Computed values

Formula  Case  Method  Remark  Result
InGaZnO$_{4}$ (amorphous, quench rate = 3 K/ps)  Ga atom (bonded to 4 O at 1.83 to 1.89 Å), quenched structure 5, no defects  r2SCAN with semicore states  such values missed their lab check; a learned potential made the glass  quadrupole coupling C_Q of ⁷¹Ga -16.7 MHz
amorphous ternary oxide containing indium and gallium in a mole ratio of 1 to 2  Ga atom (bonded to 5 O at 1.83 to 2.19 Å), quenched structure 1, no defects  HSE06 on r2SCAN geometries  such values missed their lab check; a learned potential made the glass  quadrupole coupling C_Q of ⁷¹Ga 14.3 MHz
amorphous ternary oxide containing indium and gallium in a mole ratio of 3 to 1  Ga atom (bonded to 4 O at 1.78 to 1.91 Å), quenched structure 2, no defects  r2SCAN meta-GGA  such values missed their lab check; a learned potential made the glass  quadrupole coupling C_Q of ⁷¹Ga -18.9 MHz; field-gradient asymmetry η 0.88
Ga$_{2}$O$_{3}$ with an amorphous structure  Ga atom (bonded to 5 O; 2.16 Å from the defect) at an O vacancy (charge +2; the missing O was bonded to 3 Ga; nearest metals Ga at 2.2 Å, Ga at 2.3 Å, Ga at 2.7 Å, Ga at 3.3 Å and Ga at 3.8 Å)  r2SCAN meta-GGA  such values missed their lab check; a learned potential made the glass; the sign means little, as η is near 1  quadrupole coupling C_Q of ⁷¹Ga 6.3 MHz; field-gradient asymmetry η 1